Crystal; Case; Theory; Remark; Reaction energy from the separated reactants to the adsorbed products [eV]
amorphous HfO2 with 6.7 OH per nm²; "reaction GaCl3 → GaCl2* + Cl* at a full inhibitor layer of (dimethylamino)trimethylsilane (bound by SiMe3(NMe2) + H* → SiC3H9* + C2H7N; 2.5 per nm²), less one molecule per cell,, 1.19 nm² cell"; ωB97M-V//r2SCAN+rVV10; "not checked against measurements; one patch of a glass that a learned potential made"; -2.23